| Crystal | Symmetry | System | Method | Remark | Result |
|---|---|---|---|---|---|
| Pd3Pt3Si8 | P2/m | - | PET-OMat-S (machine-learned potential) | - | E_f -0.43 eV/atom |
| C22H14N2 | P21/c | at 6 GPa | HSE06+D3(BJ) | - | theoretical electronic band gap 2.52 eV |
| AlBiSe | Pnma | - | mBEEF | doubtful | index of refraction n for 589 nm light 3.685; absorption index k at 589 nm 0.407 |
| Ba2TlVO6 | R-3 | - | PET-OMAD-S (machine-learned potential) | without LO-TO splitting | maximum zone-center phonon frequency (no LO-TO splitting) 726 cm^-1 |